{"compound": "orthorhombic NiPd2CuSn2", "space_group": "No. 71", "method": "PET-OMat-S (machine-learned potential)", "remark": "without LO-TO splitting", "highest zone-center phonon frequency [cm-1]": 203}
{"compound": "tetragonal SrGaAlS4", "space_group": "No. 125", "method": "PET-OMat-S (machine-learned potential)", "remark": "without LO-TO splitting", "highest zone-center phonon frequency [cm-1]": 469}
{"compound": "monoclinic RnF3", "space_group": "No. 14", "method": "rVV10", "remark": "without LO-TO splitting", "highest zone-center phonon frequency [cm-1]": 504}
{"compound": "Sr2Sb2O7", "space_group": "C2/m", "method": "PET-OMat-S (machine-learned potential)", "remark": "without LO-TO splitting", "highest zone-center phonon frequency [cm-1]": 780}
{"compound": "tetragonal CaCoGe", "space_group": "No. 129", "method": "HSE06", "remark": "without LO-TO splitting", "highest zone-center phonon frequency [cm-1]": 280}
{"compound": "CuSbSn", "space_group": "R-3m", "method": "PET-OMat-S (machine-learned potential)", "remark": "doubtful: it relaxed to a cell whose proportions differ from the given one's by over 8%; without LO-TO splitting", "highest zone-center phonon frequency [cm-1]": 129}
{"compound": "orthorhombic InNbBr5", "space_group": "No. 74", "method": "PET-MAD-S 1.6 (machine-learned potential)", "remark": "without LO-TO splitting", "highest zone-center phonon frequency [cm-1]": 236}
{"compound": "tetragonal LaGa6Al", "space_group": "No. 123", "method": "PET-OMat-S (machine-learned potential)", "remark": "without LO-TO splitting", "highest zone-center phonon frequency [cm-1]": 276}
{"compound": "SrPdGa", "space_group": "P-62m", "method": "r²SCAN", "remark": "without LO-TO splitting", "highest zone-center phonon frequency [cm-1]": 168}
{"compound": "tetragonal Nb3Fe2Ni", "space_group": "No. 139", "method": "SevenNet-l3i5 (machine-learned potential)", "remark": "without LO-TO splitting", "highest zone-center phonon frequency [cm-1]": 207}
{"compound": "tetragonal Mg2ScPd3", "space_group": "No. 123", "method": "PBEsol", "remark": "without LO-TO splitting", "highest zone-center phonon frequency [cm-1]": 305}
{"compound": "orthorhombic InSbS3", "space_group": "No. 36", "method": "SevenNet-l3i5+D3(BJ) (machine-learned potential)", "remark": "without LO-TO splitting", "highest zone-center phonon frequency [cm-1]": 311}